Computed values

| Crystal | Symmetry | Case | Theory | Remark | Result |
|---|---|---|---|---|---|
| ferroelectric orthorhombic ZrO$_2$ | - | lithium interstitial, growth conditions chosen to minimise the dopant's formation energy, Li chemical potential -0.6 eV referenced to the element | r2SCAN with HSE06 band edges + a polaron self-interaction correction | a lower state may be missing; not checked against measurements | formation energy at the VBM for charge state 0 1.97 eV |
| InAl$_7$N$_8$ | Cm, no. 8 | calcium-on-indium substitution, chemically ordered alloy, μ − μ$_{element}$ = -2.43 eV for Ca and 0 eV for In | r2SCAN with HSE06 band edges | not checked against measurements | formation energy at the VBM for charge state -1 4.78 eV; midgap formation energy 2.52 eV |
| cubic SrTiO$_3$ | - | chlorine-on-oxygen substitution, dopant-favourable growth limit, (Δμ_Cl, Δμ_O) = (-3.13, -4.68) eV with respect to the elements | r2SCAN with HSE06 band edges + a hydrogenic model with r2SCAN's band mass | not converged with the cell's size; not checked against measurements | formation energy at the VBM for charge state 0 2.34 eV |
| ZnInGaO$_4$ | R3m, no. 160 | platinum-on-gallium substitution, dopant-favourable growth limit, (Δμ_Pt, Δμ_Ga) = (0, -3.53) eV with respect to the elements | r2SCAN with HSE06 band edges | not converged with the cell's size; not checked against measurements | formation energy at the VBM for charge state +2 0.61 eV |
| 4H-SiC | - | chromium-on-carbon substitution, site 2a, first shell 4 × Si at 1.89 Å on average, in the dopant's best-case growth limit, with Cr at -0.15 eV and C at -0.27 eV versus their elemental reference phases | r2SCAN with HSE06 band edges | an unsure finite-size correction; not checked against measurements | formation energy at the VBM for charge state +3 3.63 eV |
| 2H-WSe$_2$ | - | arsenic-on-selenium substitution, dopant-favourable growth limit, (Δμ_As, Δμ_Se) = (0, -0.78) eV with respect to the elements | r2SCAN+rVV10 with HSE06 band edges + a hydrogenic model with r2SCAN's band mass | not checked against measurements | formation energy at the VBM for charge state 0 0.96 eV |
| AlAs | - | phosphorus interstitial, Δμ$_i$ = 0 for all elements, relative to the elemental phases | HSE06 | a lower state may be missing; the guest may have taken a host atom's site; not checked against measurements | formation energy at the VBM for charge state +1 2.30 eV |
| cubic BN | - | tungsten interstitial, growth conditions chosen to minimise the dopant's formation energy, W chemical potential 0 eV referenced to the element | r2SCAN with HSE06 band edges | a lower state may be missing; not converged with the cell's size; not checked against measurements | formation energy at the VBM for charge state +1 16.93 eV; formation energy at the VBM for charge state 0 19.52 eV; formation energy at the VBM for charge state -1 25.25 eV; formation energy at the VBM for charge state -2 30.64 eV; midgap formation energy 19.52 eV |